{"compound": "1T-NbS2", "space_group": "P-3m1", "system": "substitutional Ru impurity at the Nb site, 1 in 9", "method": "GFN1-xTB (tight binding)", "remark": "doubtful: it relaxed to a cell whose proportions differ from the given one's by over 8%", "density of states within about 0.4 eV of the Fermi energy [states/eV per atom]": 0.811}
{"compound": "ZnSe", "space_group": "C2", "method": "GW (G0W0@r2SCAN)", "calculated band gap [eV]": 1.8, "experimental value": "ZnSe (F-43m): band gap = 2.58 eV (298 K, direct)"}
{"compound": "β-MoSi2", "system": "substitutional Pb impurity at the Si site, 1 in 18", "method": "DFT-HSE06", "remark": "doubtful: it includes the strain energy of another functional's geometry", "substitution energy [eV]": 3.9}
{"compound": "SrAg2Al2(100) surface", "space_group": "I4/mmm", "system": "6.5 Å film", "method": "HISS", "remark": "doubtful: it includes the strain energy of another functional's geometry", "E_surf [J/m^2]": 0.9}
{"compound": "CuPt-ordered In2PAs(11-20) surface", "space_group": "R3m", "system": "8.5 Å film", "method": "WC", "EA [eV]": 3.8}
{"compound": "AuCu2In", "space_group": "I-4m2", "system": "neutral Au vacancy, 36-atom cell", "method": "r2SCAN+SOC", "density of states within about 0.4 eV of the Fermi energy [states/eV per atom]": 0.296}
{"compound": "Ta2NbVN4", "space_group": "Pmm2", "system": "substitutional P impurity at the N site (next to 1 Nb, 3 Ta and 2 V), 1 in 16", "method": "DFT-r2SCAN", "lattice parameter along the a axis [Å]": 2.937, "unit cell dimension b [Å]": 5.701, "lattice parameter c [Å]": 5.069, "average of the 6 shortest interatomic distances from the doping site [Å]": 2.324, "relative change in volume per atom [%]": 3.078}
{"compound": "TlCuZrSe3", "space_group": "Cmcm", "method": "DFT-r2SCAN", "formation energy [eV/atom]": -1.0}
{"compound": "Cr3TeSe8", "space_group": "P-3m1", "method": "DFT-HSE06", "calculated band gap [eV]": 0.0}
{"compound": "ZnSnO3(010) surface", "space_group": "Pnc2", "system": "3.9 Å film", "method": "DFT-HSE06", "average nearest-neighbor distance ⟨dNN⟩ [Å]": 1.992, "geometric slab thickness excluding atomic radii [Å]": 2.505, "separation of the closest pair of atoms [Å]": 1.946}
{"compound": "SrRuAlO6", "space_group": "P312", "method": "DFT-r2SCAN", "bulk modulus K [GPa]": 102}
{"compound": "LiYS2", "space_group": "I41/amd", "system": "neutral Y vacancy, 32-atom cell", "method": "EV93", "remark": "doubtful: the moment doesn't fit the electron count, so bands are partly filled on this k-mesh", "net spin magnetization integrated over the cell [μB]": 2.642, "largest on-site spin moment [μB]": 0.364}
{"compound": "LaBiO4", "system": "(001) film, about 10 Å thick (on the ordered crystal's own axes), with Se for the outermost O", "method": "vdW-DF-cx", "EA [eV]": 5.6}
{"compound": "LuScZrO5", "space_group": "Cmc21", "system": "neutral Lu vacancy, 32-atom cell, from the pure elements", "method": "BEEF-vdW", "remark": "doubtful: it includes the strain energy of another functional's geometry", "formation energy E_f [eV]": 13.2}
{"compound": "PdAu3In3Sn3", "space_group": "P3m1", "system": "neutral In vacancy (next to 1 Au, 3 Pd and 6 Sn), 30-atom cell, from the pure elements", "method": "PET-MAD-S 1.6 (machine-learned potential)", "formation energy E_f [eV]": 1.4}
{"compound": "Y3IrPd2Al3(10-10) surface", "space_group": "P-62m", "system": "12.1 Å film", "method": "DFT (LDA)", "remark": "doubtful: it includes the strain energy of another functional's geometry", "E_surf [J/m^2]": 1.7}